formula  system  functional  bond length O-V [Å]  hydrogen-bond length from H to its acceptor (accepted from O) [Å]  height above the adsorbate-free surface's top heavy atom [Å]
α-cristobalite SiO2(101) with 4.9 single silanols per nm²  O atom (bonded to V; accepting an H bond from O) of intact adsorbed VOCl3, coverage 0.61 per nm²  r2SCAN+rVV10  1.57  2.11  0.9